{"compound": "third transition state in the aqueous cleavage of the Si-O bond of Si(OH)2F-OSi(OH)3 (a cluster model of SiO2) by NH2OH (by its O)", "system": "3 further explicit waters, etchant at 1 mol/L, associative path; at this point: Si-O breaks", "method": "B3LYP-D4/C-PCM", "length of the Si–O bond to the leaving group [Å]": 2.229, "imaginary-mode frequency νi (magnitude) [cm^-1]": 126}
{"compound": "clean Ir(111)", "system": "reaction Hf(NMe2)4 → Hf(NMe2)3* + NMe2* (dissociative adsorption), 1.02 nm² supercell", "method": "rev-vdW-DF2//r2SCAN+rVV10", "remark": "r2SCAN+rVV10 missed its lab check on barriers; a higher saddle may lie on the way; crowded by its periodic images; the saddle covers only a later part of the step", "Ea from the adsorbed state [eV]": 0.74, "TS energy vs. separated reactants [eV]": -2.63, "energy barrier of the reverse step [eV]": 0.18}
{"compound": "clean Cu(111)", "system": "reaction [C6H4N3]* + Ru(tmm)(CO)3 → [C6H4N3]Ru(tmm)(CO)2* + CO (Ru(tmm)(CO)3 = tricarbonyl(trimethylenemethane)ruthenium) at a full inhibitor layer of benzotriazole (bound by benzotriazole → C6H4N3* + ½ H2; 4.7 per nm²), less one molecule per cell,, surface cell area 1.48 nm²", "method": "r2SCAN+rVV10", "r‡(Ru–N) for the reacting atoms [Å]": 2.09, "r‡(Ru–C) for the reacting atoms [Å]": 2.93}
{"compound": "amorphous InGaZnO4 (cooled at 270 K/ps)", "system": "Ga atom (bonded to 4 O; 3.78 Å from the defect) at interstitial H (charge -1; as H on metal; nearest metals Ga at 1.7 Å, In at 2.0 Å, In at 2.7 Å, Ga at 3.1 Å and Ga at 3.1 Å)", "method": "r2SCAN", "remark": "not checked against measurements; a learned potential made the glass; usually not the lowest form at this charge; without the cell's charged background, about 0.2 eV higher per unit of positive charge; with the core hole its sign may differ", "Ga 1s XPS binding energy shift (initial-state approximation) referenced to the mean of all Ga sites in the defect-free film [eV]": -0.02, "ΔEB(Ga 1s, initial state) with respect to the same site in the defect-free cell [eV]": -0.33}
{"compound": "CaGeO₃ perovskite", "system": "fully relaxed Pnma, axes apc ≤ bpc ≤ cpc, single-domain response at 0 K and constant strain", "method": "r2SCAN+rVV10 with PBEsol's Born charges and ε∞", "remark": "not checked against measurements", "a-axis large-signal dielectric constant κ for a ±1 MV/cm field swing": 17.8, "induced polarization along the a axis at E = 1 MV/cm [μC/cm²]": 1.49, "stored energy density ∫E dP from 0 to 1 MV/cm along a [J/cm³]": 0.75}
{"compound": "the gas-phase dissociation Sn(SiH3)⁺ → Sn⁺ + SiH3", "method": "ωB97M-V//ωB97X-D3(BJ)", "remark": "not checked against measurements", "fragmentation energy at 0 K [eV]": 2.11}
{"compound": "flake-C13 adsorbed on Rh(211)", "system": "flake-C13: three fused rings of six bare carbon atoms, around one that they share", "method": "rev-vdW-DF2", "shortest C–Rh bond length between adsorbate and surface [Å]": 1.92, "r_max(C–C), adsorbate-internal bonds [Å]": 1.49}
{"compound": "sapphire (Al₂O₃)", "system": "Cᵢ center, μ_tot(q = +3) = 1 μB, μ_tot(q = +2) = 0 μB", "method": "DD-r2SCAN", "remark": "the same atoms are lower as another defect; such values missed their lab check", "vertical transition energy for radiative electron capture, initial charge state +3 [eV]": 3.65, "vertical defect-to-conduction-band transition energy, initial charge +2 [eV]": 9.25, "vertical PL energy, valence band hole captured by the defect at q = +2 [eV]": 0.90, "vertical valence-band-to-defect transition energy, initial charge +3 [eV]": 6.50}
{"compound": "Ta₂C", "space_group": "P3̄m1", "system": "cobalt diffusing by the vacancy mechanism, on the Ta sublattice, in a pair with one Ta vacancy", "method": "r2SCAN", "net Bader charge of the Co atom in the transition state [e]": -0.01, "local magnetic moment on Co in the transition state [μ_B]": 0.0, "V_rel (saddle point) [Å^3]": -5.7, "shortest Co–C separation in the transition-state geometry [Å]": 1.98, "shortest Co–Ta separation in the transition-state geometry [Å]": 2.49}
{"compound": "amorphous SiO2 with 4.1 OH per nm²", "system": "reaction O-H* + Hf(NEtMe)4 → O-Hf(NEtMe)3* + HNEtMe (Hf(NEtMe)4 = tetrakis(ethylmethylamido)hafnium) at a full inhibitor layer of trimethoxy(propyl)silane (bound by Si(nPr)(OMe)3 + H* → SiC5H13O2* + CH4O; 2.8 per nm²), less one molecule per cell,, 1.45 nm² cell, gas at 10 Pa", "method": "transition-state theory on HSE06-D3(BJ)//r2SCAN+rVV10", "remark": "not checked against measurements; crowded by its periodic images; from a constrained structure, not a true saddle; one patch of a glass that a learned potential made; the slab has a lower form; with estimated vibrations", "log10 of net reaction events per site per second at 150 °C, disregarding competing reactions": 1.6, "log10 of net reaction events per site per second at 250 °C, disregarding competing reactions": -0.3, "log10 of net reaction events per site per second at 350 °C, disregarding competing reactions": -1.5}
{"compound": "Si(nPr)(OMe)3 adsorbed on Si(100)-(2×1), with one OH and one H on each dimer, and every OH on the same side of the row", "system": "undissociated, 0.42 molecules/nm²", "method": "r2SCAN+rVV10", "shortest H-bond distance r(H···O), surface-donated [Å]": 1.72, "largest Si-O bond length change, adsorbed minus free molecule [Å]": 0.019, "largest C-O bond length change, adsorbed minus free molecule [Å]": 0.017}
{"compound": "Mo(C6H6)2 adsorbed on amorphous Si3N4 with 4.3 NH2 and 4.3 NH per nm²", "system": "coverage 0.86 per nm², intact", "method": "r2SCAN+rVV10", "remark": "one small patch, and a learned potential made the glass; the surface is metastable, as it has a lower form", "min. nonbonded d(Mo···H), Mo in adsorbate, H in surface [Å]": 2.96, "largest Mo-C bond length change, adsorbed minus free molecule [Å]": 0.036}
{"compound": "interstitial O near the interface of amorphous Al2O3 on amorphous InGaZn4O7", "system": "1.4 Å into the amorphous Al2O3 from interface 2, bonded to 2 Al + 1 In at charge +1, bonded to 2 Al + 1 In at charge -2", "method": "HSE06", "remark": "one site in one model; the defect moves or rebonds away from this site", "total spin magnetisation in charge state 0 [μ_B]": 0.00, "shortest bond length of the O atom, to Al, charge state 0 [Å]": 1.753, "net atomic charge on the O atom from IAO population analysis, charge state 0 [e]": -0.89}
{"compound": "gas-phase reaction CdMe2 + H2O → CdMe(OH) + CH4", "method": "CCSD(T)//PBE0-D3(BJ)", "remark": "not checked against measurements; the barrier from the reactants' complex may be much higher", "one-step activation enthalpy at 298 K relative to the separated reactants [kJ mol⁻¹]": 93.0}
{"compound": "freestanding (1̄11)-oriented monoclinic ZrO₂ (P21/c) thin film with a thickness of 5 cation layers", "system": "adsorbate density 5 H₂O/44 Å² on each face", "method": "one-shot HSE06 on r2SCAN+rVV10 orbitals and geometries", "remark": "not checked against measurements; some molecules are loosely bound and turn easily; sensitive to the arrangement of H; the k-mesh can miss a band edge", "electron affinity (EA) based on the bulk conduction band edge, averaged over the top and bottom surfaces [eV]": 1.18}
{"compound": "tetragonal (P42/nmc) HfO2", "system": "clamped to the polar phase's (011) plane at -3% biaxial strain, in its own lowest orientation", "method": "r2SCAN+rVV10", "remark": "not checked against measurements; the tetragonal cell is distorted, and is tetragonal only on average", "⟨ε∞⟩": 4.52}
{"compound": "MoO₂Cl₂* on CH₃-precovered Mo(110), 3.6 CH₃ nm⁻²", "system": "supercell area of 1.12 nm²", "method": "optB88-vdW//rev-vdW-DF2", "remark": "the same calculation in rev-vdW-DF2 missed its lab check on clean surfaces", "adsorption energy, with more negative values meaning stronger binding [eV]": -4.53}
{"compound": "reaction WF₃(OH)(g) + e⁻ → WF₂(OH)(g) + F⁻(g)", "method": "r2SCAN-D4//ωB97X-D3(BJ)", "remark": "not checked against measurements; a ground state's spin is unsure", "thermodynamic threshold energy at 0 K [eV]": 2.32}
{"compound": "amorphous ternary oxide containing indium and zinc in a mole ratio of 1 to 2", "system": "Zn atom (bonded to 4 O; to 5 O without the defect; 3.96 Å from the defect) at an O vacancy holding one H (charge +1; as H on metal; the missing O was bonded to 1 In and 3 Zn; nearest metals Zn at 1.6 Å, Zn at 2.3 Å, In at 2.3 Å, Zn at 2.9 Å and Zn at 3.6 Å)", "method": "r2SCAN", "remark": "not checked against measurements; a learned potential made the glass; includes a lasting rearrangement of the glass; without the cell's charged background, about 0.2 eV higher per unit of positive charge; with the core hole its sign may differ", "Zn 1s XPS binding energy shift (initial-state approximation) referenced to the mean of all Zn sites in the defect-free film [eV]": 0.01, "ΔEB(Zn 1s, initial state) with respect to the same site in the defect-free cell [eV]": 0.23}
{"compound": "4H-SiC", "system": "Mo(Si) center, polytype 4H, quasicubic silicon site, charge-neutral with 2 unpaired electrons, 1×10^20 defects per cm³, RTA solution at 300 K", "method": "PBEsol (partly with r2SCAN force constants) + T-matrix and Boltzmann transport", "remark": "the same calculation in r2SCAN missed its lab check; leaves out scattering by the defect's spin or reorientation; from a small supercell, whose images affect the defect strongly", "cut-off frequency below which phonon modes account for 50% of the lattice heat conduction [THz]": 2.6, "phonon mean-free-path threshold below which 50% of heat conduction occurs [nm]": 510}
{"compound": "La-doped wurtzite Al₀.₆₇Sc₀.₃₃N with La on 16.7% of cation sites", "system": "(0001) film, εxx = εyy = -2%, single SQS cell (Al₂₄Sc₁₆La₈N₄₈)", "method": "r2SCAN", "remark": "not checked against measurements", "c-axis longitudinal speed of sound under open-circuit conditions [km/s]": 7.53}
{"compound": "Si-N bond scission by aqueous HF in Si(NH₂)₂(OH)-NHSiH₃ (a model cluster for Si3N4)", "system": "extra explicit waters: 3, etchant: 1 M, mechanism: associative", "method": "PBE0-D3(BJ)/SMD//B3LYP-D4", "remark": "this method missed its lab check", "relative Gibbs energy of the pre-reactive complex (25 °C, separated reactants as zero) [kJ mol⁻¹]": -11.2, "free energy of the Si–O bond-forming transition state TS1 relative to the isolated reactants at 25 °C [kJ mol⁻¹]": 22.1, "Gibbs free energy of the first intermediate (adduct) relative to the separated reactants at 25 °C [kJ mol⁻¹]": -1.5, "ΔG of the second intermediate vs. separated reactants (adduct, 25 °C) [kJ mol⁻¹]": -10.9, "Gibbs energy ΔG of transition state 3 (involving 3 hydrogen transfers) at 25 °C referenced to the reactants at infinite separation [kJ mol⁻¹]": 5.0, "Gibbs free energy of the third intermediate (adduct) relative to the separated reactants at 25 °C [kJ mol⁻¹]": -48.9}
{"compound": "O-precovered Ru(0001) (0.25 ML, hcp sites, 2×2)", "system": "surface O atom (bonded to 2 Ru, and to Si of the adsorbate; 0.5 Å above the adsorbate-free surface's top heavy atom) beside reacted Si2Cl6 (split into Cl4Si2 (on O and Ru) and 2 × Cl (on Ru)), surface concentration Γ = 0.99 nm⁻²", "method": "RPBE ΔSCF on r2SCAN+rVV10 geometries", "remark": "its lab check passed, but had no case like this; other products may be lower", "O 1s core-level binding energy (CLBE, Fermi-level reference, aligned to one measured peak) [eV]": 530.53}
{"compound": "dissociation of adsorbed SiH₂ into SiH* and H* on Si-terminated Mo₃Si(110)", "method": "optB88-vdW//rev-vdW-DF2", "remark": "the same calculation in rev-vdW-DF2 missed its lab check; the top lies below the separated reactants or products", "barrier height from the adsorbed reactant to the transition state [eV]": 0.21}
{"compound": "(110) facet of ZnF₂", "system": "reaction Zn* + 2 F* + H(Me2amd)(g) → Zn vacancy + ZnF(Me2amd)(g) + HF(g) (Me2amd = N,N'-dimethylacetamidinate) at a top Zn atom (originally bonded to 5 F), 1.65 nm² supercell", "method": "r2SCAN+rVV10", "remark": "this method missed its lab check on which materials etch", "overall reaction energy per atom removed [eV]": 3.88}
{"compound": "otherwise clean (2×1)-Si(001) with a lone P atom right below the active site", "system": "reaction H* + H* → H2(g) (recombinative desorption) at neighbouring atoms of two dimers in one row (Si-H and Si-H), 2.36 nm² supercell", "method": "r2SCAN+rVV10", "remark": "not checked against measurements; a bare dimer is flat rather than buckled in some state", "ΔE_rxn (separated products) [eV]": 2.06, "pre-desorption reaction energy (to adsorbed products) [eV]": 2.23}
{"compound": "diffusion of the Al self-interstitial along the coincidence interface of Al3Sc(111) with two sheets of graphene", "system": "3:16 coincidence cell, 30° rotation, graphene strained 1.8% and 1.8%", "method": "r2SCAN+rVV10", "remark": "the same calculation in r2SCAN missed its lab check; an idealized interface", "diffusion barrier along [101̄] [eV]": 0.44, "diffusion barrier along [1̄21̄] [eV]": 0.44, "lowest-direction migration energy relative to bulk [eV]": 0.37, "migration barrier in the easiest direction minus the bulk's, plus the segregation energy [eV]": -2.35}
{"compound": "gaseous W(O)Me2", "system": "name: dimethyloxotungsten", "method": "binary-encounter-Bethe (BEB) theory on Hartree-Fock orbitals with an ωB97M-V threshold", "remark": "not checked against measurements; Hartree-Fock's electronic state may differ from DFT's; a ground state's spin is unsure", "total electron impact ionisation cross-section at 70 eV [Å²]": 12.2, "total electron impact ionisation cross-section at 100 eV [Å²]": 12.0, "total electron impact ionisation cross-section at 200 eV [Å²]": 9.62, "total electron impact ionisation cross-section at 500 eV [Å²]": 5.72, "total electron impact ionisation cross-section at 1000 eV [Å²]": 3.48}
{"compound": "NiSi", "space_group": "Pnma", "system": "Cr(Ni) center", "method": "r2SCAN", "remark": "it's magnetic in only some functionals", "ΔV_rel, 192-site supercell [Å^3]": 3.7, "shortest defect–Si distance [Å]": 2.31, "displacement of the Cr defect atom from its site center [Å]": 0.06, "Bader charge of the Cr defect atom [e]": 0.49, "μ_Cr of the defect atom (local, > 0 if aligned with the cell moment) [μ_B]": 1.66}
{"compound": "TiSi₂(111) surface reaction SiH₄* → SiH₃* + H* (C54 structure, Si-terminated slab, 8.8 at./nm² of preadsorbed Br)", "system": "supercell area of 1.36 nm²", "method": "harmonic transition-state theory on optB88-vdW//rev-vdW-DF2", "remark": "the same calculation in rev-vdW-DF2 missed its lab check on clean surfaces' barriers; the surface itself rearranges; the layer rearranges into a lower form than its reference; the layer has a lower arrangement that the search missed; the barrier may be too high, as the path starts above the reactants' lowest state; counts from the reactant's rearranged layer; the top may be too high, as its layer is in a higher form than the reactant's; the search may have missed a lower arrangement of the layer; may include a further rebuilding of the surface; the layer is metastable", "log10(k1/s⁻¹), forward step, T = 200 °C": -4.7, "log10(k1/s⁻¹), forward step, T = 300 °C": -2.1, "log10(k1/s⁻¹), forward step, T = 400 °C": -0.2}
{"compound": "NiAl", "space_group": "Pm-3m", "system": "antisite disorder, long-range order parameter 0.75, where 1 is ordered and 0 random", "method": "PBEsol", "typical spacing from one aluminum atom to the closest other aluminum atom [Å]": 2.65, "typical nearest-neighbor distance from Al to Ni [Å]": 2.40, "typical spacing from one nickel atom to the closest other nickel atom [Å]": 2.56}
{"compound": "H interstitial in amorphous In-Ga-O (In:Ga = 1:2)", "system": "180-atom model no. 1", "method": "HSE06 (relaxed in HSE06) + transition-state theory with r2SCAN prefactors", "remark": "a learned potential made the glass; the activation energy is too high, to judge by measurements; the highest saddle's energy is only estimated", "log10 of the defect diffusion coefficient in cm²/s at 100 °C, with the Fermi level at the CBM and trapping at charge -1": -20.5, "log10 of the defect diffusion coefficient in cm²/s at 200 °C, with the Fermi level at the CBM and trapping at charge -1": -16.4, "log10 of the defect diffusion coefficient in cm²/s at 300 °C, with the Fermi level at the CBM and trapping at charge -1": -13.7, "log10 of the defect diffusion coefficient in cm²/s at 400 °C, with the Fermi level at the CBM and trapping at charge -1": -11.8}